Simulation summary

PBE run on Pt3 S2 Se4 in P3m1, point defect Br_Se (site 4 of 4), 3.57% Br finished: density of states within about 0.4 eV of the Fermi level = 0.246 states/eV per atom
GFN1-xTB (tight binding) run on ordered Ge2.5Si0.5C in P3m1, point defect Ga_Ge (next to 3 Ge and 1 Si), 1 in 20 finished: density of states within about 0.4 eV of the Fermi level = 0.132 states/eV per atom
PBE run on ordered W0.25Mo0.75N in P-3m1 finished: density of states within about 0.4 eV of the Fermi level = 0.414 states/eV per atom
PBE run on SrHfRu2Si2 in P4mm, neutral Si-on-Ru antisite, 24-atom cell finished: density of states within about 0.4 eV of the Fermi level = 0.601 states/eV per atom
r²SCAN run on pentlandite FeCo8S8 finished: density of states within about 0.4 eV of the Fermi level = 0.413 states/eV per atom
LDA run on Ga1 In1 Se1 Te1 in P2/m finished: density of states within about 0.4 eV of the Fermi level = 0.394 states/eV per atom
r2SCAN+SOC run on δ-tungsten mononitride in P-6m2, neutral point defect V_W, 36-atom cell finished: density of states within about 0.4 eV of the Fermi level = 0.425 states/eV per atom
PBEsol run on Fe4RhCo3 in P4/mmm finished: density of states within about 0.4 eV of the Fermi level = 0.813 states/eV per atom, spin polarisation near the Fermi level = -54.01 %, largest spin moment on one atom = 2.819 μB
r2SCAN+D3(BJ) run on Se2 Ta1 Te2 W1 in P3m1 finished: density of states within about 0.4 eV of the Fermi level = 0.384 states/eV per atom
PBE run on Al2 Si1 in P-3m1, neutral point defect V_Si, 27-atom cell finished: density of states within about 0.4 eV of the Fermi level = 0.417 states/eV per atom
SCAN run on niobium telluride Nb3Te4 in P6_3/m, neutral point defect V_Te (6-fold site), 28-atom cell finished: density of states within about 0.4 eV of the Fermi level = 0.401 states/eV per atom
WC run on intermetallic Al5Cu2Ni3 in C2/m finished: density of states within about 0.4 eV of the Fermi level = 0.345 states/eV per atom
PBE run on CaIrSi3 in I4mm, In substituting for Si (5-fold site), 1 in 15 finished: density of states within about 0.4 eV of the Fermi level = 0.347 states/eV per atom
PBEsol run on ordered Hf0.2Zr0.8N in I4/m, neutral point defect V_Zr, 30-atom cell finished: density of states within about 0.4 eV of the Fermi level = 0.262 states/eV per atom
PBEsol run on Ge1 Mo1 Si1 in I4mm finished: density of states within about 0.4 eV of the Fermi level = 0.181 states/eV per atom
PBEsol run on intermetallic W3Ag in Pm-3m, neutral point defect W_Ag, 32-atom cell finished: density of states within about 0.4 eV of the Fermi level = 0.663 states/eV per atom
WC run on C2 Mo1 Si1 in P-4m2, point defect P_Mo, 1 in 8 finished: density of states within about 0.4 eV of the Fermi level = 0.614 states/eV per atom
PBEsol run on hafnium carbide Hf8C5 in R-3m, neutral point defect V_C (site 3 of 3), 26-atom cell finished: density of states within about 0.4 eV of the Fermi level = 0.447 states/eV per atom
PBEsol run on intermetallic LiPd in P-6m2 finished: density of states within about 0.4 eV of the Fermi level = 0.319 states/eV per atom
AM05 run on S2 Se1 Ti3 in P-6m2 finished: density of states within about 0.4 eV of the Fermi level = 0.323 states/eV per atom
PBE run on zinc copper cobalt sulfide ZnCuCo4S8 in F-43m finished: density of states within about 0.4 eV of the Fermi level = 0.360 states/eV per atom, energy of mixing from CuCo2S4 and ZnCo2S4 in the I41/amd structure = 7.747 meV/atom
optB88-vdW run on titanium tin selenide TiSnSe4 in Pmn2_1 finished: density of states within about 0.4 eV of the Fermi level = 0.396 states/eV per atom
LDA run on Br2 Cu1 Ga1 I2 in C2/m finished: density of states within about 0.4 eV of the Fermi level = 0.360 states/eV per atom
r2SCAN+rVV10 run on ordered Ta0.25Nb0.75N in Fmm2 finished: density of states within about 0.4 eV of the Fermi level = 0.084 states/eV per atom